{"formula": "2H-MoTe2", "sg": "P63/mmc", "xc": "DFT-HSE06", "theoretical E_gap [eV]": 1.20, "expt.": "band gap = 1.0 eV (indirect, bulk)"}
{"formula": "AgPdAl2", "sg": "Fm-3m", "xc": "DFT-PBEsol", "orientationally averaged unscreened plasma frequency [eV]": 7.575, "ρ × λ (directional average) [10⁻¹⁶ Ω m²]": 10.68, "ν_VRH": 0.369}
{"formula": "Al4NAs2P", "sg": "I-4", "xc": "DFT-PBEsol", "lowest optical-branch frequency at the BZ center (negative for an imaginary mode) [cm⁻¹]": 115.8}
{"formula": "La₂RhPd", "sg": "P4/mmm, no. 123", "xc": "DFT-PBEsol", "remark": "without LO-TO splitting", "highest-frequency Γ mode without LO–TO splitting [cm⁻¹]": 140}
{"formula": "MgHg₄Se₂Te₃", "sg": "R3m, no. 160", "xc": "PET-OMat-S (machine-learned potential)", "G_Hill [GPa]": 12.68, "VRH-averaged elastic modulus E [GPa]": 34.02, "elastic tensor component C11 [GPa]": 57.49, "elastic tensor component C12 [GPa]": 26.46, "elastic tensor component C13 [GPa]": 23.08, "elastic tensor component C33 [GPa]": 61.36}
{"formula": "AgCo₂Al₃", "sg": "P4/mmm, no. 123", "xc": "LAK", "D(E) averaged from about 0.2 eV below to about 0.2 eV above E_F [states/eV per atom]": 0.442}
{"formula": "Ag₄Si", "sg": "Cmmm, no. 65", "case": "using the Pd₄Si cell parameters", "xc": "r2SCAN+SOC", "D(E) averaged from about 0.2 eV below to about 0.2 eV above E_F [states/eV per atom]": 0.289}
{"formula": "CdAsS2Br", "sg": "C2/m", "xc": "r2SCAN+rVV10+SOC", "theoretical E_gap [eV]": 1.25}
{"formula": "BaSiF6", "sg": "R-3m", "case": "+1% uniaxial strain along [0001]", "xc": "PET-MAD-S 1.6 (machine-learned potential)", "remark": "without LO-TO splitting", "highest-frequency Γ mode without LO–TO splitting [cm⁻¹]": 703}
{"formula": "PbSe2", "sg": "I4/mcm", "case": "-0.75% uniaxial strain along [100]", "xc": "DFT-r2SCAN", "remark": "doubtful: the cell may not be fully relaxed; without LO-TO splitting", "highest-frequency Γ mode without LO–TO splitting [cm⁻¹]": 272}
{"formula": "AgFeO2", "sg": "I-42d", "xc": "DFT-HSE06", "net magnetization [μB/atom]": 0.00}
{"formula": "Be₅Ti", "sg": "P6/mmm, no. 191", "xc": "RPA@r2SCAN", "heat of formation [eV per atom]": -0.21}